Calculated properties

[mBEEF] tetragonal Ag2AlBSe4 (I-4, no. 82): calculated band gap = 1.98 eV
[PBEsol] orthorhombic Ta5Ru6Ni (Immm, no. 71), (0 0 1) face, 6.4 Å thick: surface energy = 2.88 J/m²
[HSE06] tetragonal V14MoIr (P4/mmm, no. 123), neutral vacant vanadium site (site 5 of 5), 32 atoms per supercell: density of states within about 0.4 eV of the Fermi level = 0.945 states/eV per atom
[HISS] MgYPt4Al2, film, in (11-20) orientation,, approximately 9 Å thick, indexed in the unit cell of the ordered structure: work function = 4.42 eV
[HSE06] chalcopyrite CdGeAs2, Mn on the Cd site, site fraction 1/8: calculated widest gap near the Fermi level = 0.473 eV, calculated gap between filled and empty levels = 0.473 eV, net spin moment of the cell = 5 μB, largest spin moment on one atom = 4.418 μB [experimental value: undoped CdGeAs2 (chalcopyrite, I-42d): band gap 0.55 eV]
[SevenNet-l3i5 (machine-learned potential)] orthorhombic Ni3PtAg5 (Imm2, no. 44): bulk modulus = 124 GPa
[AM05] tetragonal SrRuCoAs2 (I-4m2, no. 119), K on the Sr site, site fraction 1/5 (remark: doubtful: it includes the strain energy of another functional's geometry): substitution energy = 1.27 eV
[r2SCAN] monoclinic Ba4PtP (C2/c, no. 15), (0 0 1) face, 6.3 Å thick: calculated band gap = 0.00 eV
[PBEsol] monoclinic CaMgLa4Se6 (P2/m, no. 10): volume = 25.9 Å³ per atom
[PBEsol] tetragonal BaLaTi2O6 (P4/mmm, no. 123): calculated band gap = 0.00 eV
[SCAN+rVV10] monoclinic ordered Hf0.25Ti0.75O2 (Cm, no. 8), neutral vacant Ti site (site 2 of 3), 36 atoms per supercell (remark: doubtful): calculated widest gap near the Fermi level = 1.677 eV
[LDA] monoclinic LiBaGaP2 (C2/m, no. 12), (1 0 0) face, 16.2 Å thick: ionization potential = 3.48 eV
[mBEEF] orthorhombic La3In2 (Immm, no. 71), (0 1 0) face, 11.1 Å thick: work function = 4.03 eV
[mBEEF] Pb4Se3Te (I4/mmm), neutral Se-on-Te antisite, 32-atom cell, from the pure elements (remark: doubtful: it includes the strain energy of another functional's geometry): defect formation energy = -0.36 eV
[PBEsol] monoclinic TiWO5 (Cm, no. 8), (0 1 0) face, 3.8 Å thick: ionization potential = 6.83 eV
[PBEsol] triclinic Cd4Zn2S3Te3 (P1, no. 1), neutral vacant Cd site (site 2 of 4), 24-atom host supercell, chemical potentials taken from the elemental phases: defect formation energy = 2.16 eV